Crystal & Method & Result \\
\hline
gaseous SbMe2(NEtMe) & PBE0-D3(BJ) & magnitude of the dipole moment 0.69 D; energy of the highest-lying occupied molecular orbital -5.93 eV; calculated energy difference between the LUMO and the HOMO 5.65 eV; zero-point energy (ZPE) 478.7 kJ mol⁻¹; S°_298 447 J/(mol K); harmonic vibrational frequency of the most intense IR band 2971 cm⁻¹ \\
step in which adsorbed CCH₂CHCCCH₂CHC and adsorbed O react to give adsorbed CCHCH₂CCCHCHC and adsorbed OH on Ir(111) & harmonic transition-state theory on RPBE//rev-vdW-DF2 & log₁₀(k1/s⁻¹), forward step, per site with θ = 1 for each adsorbed reactant, T = 200 °C 1.6; log₁₀(k1/s⁻¹), forward step, per site with θ = 1 for each adsorbed reactant, T = 300 °C 3.7; log₁₀(k1/s⁻¹), forward step, per site with θ = 1 for each adsorbed reactant, T = 400 °C 5.1; log10 of the reverse reaction rate per site in s⁻¹ at unit coverages and 300 °C 2.5 \\